Computed values

triclinic C14H24Cu2O18 (space group P-1); r2SCAN+rVV10; energy above the ground-state hull: 106 meV atom⁻¹; E_coh per atom: 4.63 eV atom⁻¹; crystallographic density Dx: 1.97 g cm⁻³